Formula	Case	Method	Remark	Result
amorphous InGaZnO4 of low density (5.24 g/cm³)	O atom (neighbours Ga at 1.82 Å (which has 4 O), Zn at 1.99 Å (5 O), In at 2.05 Å (6 O)), defect-free, quenched sample 5, 1 eV broadening, energy scale calibrated to ZnO's measured peak	r2SCAN with a full core hole	not checked against measurements; a learned potential made the glass	peak cross-section of the O K-edge absorption (1st of 4 peaks) 1.07 Mb; peak cross-section of the O K-edge absorption (2nd of 4 peaks) 0.71 Mb; peak cross-section of the O K-edge absorption (3rd of 4 peaks) 0.54 Mb; peak cross-section of the O K-edge absorption (4th of 4 peaks) 0.49 Mb
a-InZnO (In:Zn = 5:1)	mean spectrum of 8 random O atoms, quenched structure 5, no defects, broadening of 1 eV, energy axis shifted so the ZnO peak matches experiment	r2SCAN with a full core hole	not checked against measurements; a learned potential made the glass	peak cross-section of the O K-edge absorption (1st of 2 peaks) 0.95 Mb; peak cross-section of the O K-edge absorption (2nd of 2 peaks) 0.65 Mb
amorphous InGaZnO_x (In/Ga/Zn molar ratio 3/2/1)	O atom (neighbours Ga at 1.83 Å (which has 5 O), In at 2.07 Å (5 O), In at 2.13 Å (6 O)), quenched structure 7, no defects, broadening of 1 eV, energy axis shifted so the ZnO peak matches experiment	LAK with a full core hole on r2SCAN geometries	not checked against measurements; a learned potential made the glass	peak cross-section of the O K-edge absorption (1st of 3 peaks) 0.72 Mb; peak cross-section of the O K-edge absorption (2nd of 3 peaks) 0.82 Mb; peak cross-section of the O K-edge absorption (3rd of 3 peaks) 0.45 Mb
amorphous In-Ga oxide (In:Ga = 2:1)	O atom (of a hydroxyl; neighbours Ga at 1.96 Å (which has 5 O), Ga at 2.28 Å (5 O), In at 2.28 Å (6 O); H at 0.990 Å; 0.99 Å from the defect) at interstitial H (charge +1; as a hydroxyl; nearest metals Ga at 2.4 Å, In at 2.6 Å, Ga at 2.7 Å, In at 2.7 Å and Ga at 2.8 Å), 1 eV broadening, energy scale calibrated to ZnO's measured peak	LAK with a full core hole on r2SCAN geometries	not checked against measurements; a learned potential made the glass	peak cross-section of the O K-edge absorption (1st of 2 peaks) 1.22 Mb; peak cross-section of the O K-edge absorption (2nd of 2 peaks) 1.38 Mb
amorphous InGaZnO_x (In/Ga/Zn molar ratio 2/1/3)	O atom (neighbours Ga at 1.91 Å (which has 5 O), Zn at 2.07 Å (4 O), Zn at 2.08 Å (5 O), In at 2.31 Å (6 O), In at 2.43 Å (6 O)), quenched sample #6, defects: none, rearranged to lower energy, broadening: 1 eV, energy calibration: measured ZnO peak	r2SCAN with half a core hole	not checked against measurements; a learned potential made the glass	peak cross-section of the O K-edge absorption (1st of 3 peaks) 0.82 Mb; peak cross-section of the O K-edge absorption (2nd of 3 peaks) 0.97 Mb; peak cross-section of the O K-edge absorption (3rd of 3 peaks) 0.87 Mb
amorphous InGaZnO_x (In/Ga/Zn molar ratio 2/3/1)	O atom (of a hydroxyl; neighbours Ga at 1.88 Å (which has 4 O), In at 2.22 Å (5 O); H at 0.978 Å; 0.98 Å from the defect) at interstitial H (charge +1; as a hydroxyl; nearest metals Ga at 2.3 Å, Zn at 2.5 Å, In at 2.6 Å, Ga at 3.0 Å and In at 3.2 Å), broadened by 1 eV, energy scale aligned to the experimental peak of ZnO	LAK with a full core hole on r2SCAN geometries	not checked against measurements; a learned potential made the glass	peak cross-section of the O K-edge absorption (1st of 2 peaks) 1.53 Mb; peak cross-section of the O K-edge absorption (2nd of 2 peaks) 0.37 Mb
a-InGaO (In:Ga = 1:2)	O atom (of a hydroxyl; neighbours Ga at 1.96 Å (which has 5 O), In at 2.23 Å (6 O); H at 0.971 Å; 0.97 Å from the defect) at interstitial H (charge +1; as a hydroxyl; nearest metals Ga at 2.5 Å, Ga at 2.7 Å, Ga at 2.7 Å, In at 2.7 Å and Ga at 3.3 Å), broadened by 1 eV, energy scale aligned to the experimental peak of ZnO	r2SCAN with half a core hole	not checked against measurements; a learned potential made the glass	peak cross-section of the O K-edge absorption (1st of 3 peaks) 1.02 Mb; peak cross-section of the O K-edge absorption (2nd of 3 peaks) 1.29 Mb; peak cross-section of the O K-edge absorption (3rd of 3 peaks) 0.61 Mb